Simulation summary

Formula  Space group  System  Theory  Remark  Electron work function [eV]
VPt4Pd2  C2/m  (001) surface plane, 12.2 Å film  r2SCAN+SOC  -  5.16
Mg4Pt2GaGe  -  slab model of the (11-20) surface, about 11 Å thick (on the ordered crystal's own axes), with Ag for the outermost Mg  WC  -  4.62
HfAgGe2  P4/nmm  (100) surface plane, 3.8 Å film  PBEsol  -  4.47
Ni3Fe  R-3m  (11-20) surface, 4.9 Å film  HSE06  doubtful: the run may have ended in a false, metastable or unconverged electronic or spin state  3.98
Ba2IrPdIn4  Amm2  (010) surface plane, 6.8 Å film  HSE06  -  2.99
Hf5Mn4Ga  P4/mmm  (110) surface plane, 4.5 Å film  PBEsol  -  4.15
Sc4PdIn3  -  slab model of the (110) surface, about 9 Å thick (on the ordered crystal's own axes), with Tl for the outermost In  r2SCAN  -  3.73
WMoCr  P4/nmm  (100) surface plane, 4.6 Å film  PBEsol  -  4.12